DD-PBE0 on HSE06 geometries run on monoclinic HfO₂ (space group P2₁/c, No. 14), tungsten at the hafnium position, charge +1, spin 1/2, about C1 symmetry, nucleus: Hf with 7 O at 2.04 to 2.28 Å, 3.41 Å from the atom with the most spin (remark: hardly checked against measurements for such a metal; the isotropic part lacks core polarization) finished: ¹⁷⁷Hf isotropic hyperfine parameter a_iso = 7.28 MHz, ¹⁷⁷Hf dipolar HFC A_dip (A∥ = A_iso + 2A_dip) = 0.67 MHz
r2SCAN on HSE06 geometries run on ZrHfO₄ (space group Pc, No. 7), copper at the hafnium position, polar orthorhombic phase, Hf and Zr in alternate (001) planes, charge 0, spin 3/2, about C1 symmetry, nucleus: Hf with 7 O at 2.01 to 2.36 Å, 4.01 Å from the atom with the most spin (remark: hardly checked against measurements for such a metal; a lower, rearranged state exists; the isotropic part lacks core polarization) finished: ¹⁷⁷Hf isotropic hyperfine parameter a_iso = -4.17 MHz, ¹⁷⁷Hf dipolar HFC A_dip (A∥ = A_iso + 2A_dip) = 0.07 MHz
DD-PBE0 on HSE06 geometries run on HfSiO4 (space group I41/amd), vacancy of Hf, charge +1, spin 1/2, about C1 symmetry, nucleus: Hf with 8 O at 2.05 to 2.38 Å, 2.34 Å from the atom with the most spin (remark: the state is in doubt; the isotropic part lacks core polarization) finished: ¹⁷⁷Hf isotropic hyperfine parameter a_iso = -12.4 MHz, ¹⁷⁷Hf dipolar HFC A_dip (A∥ = A_iso + 2A_dip) = -0.58 MHz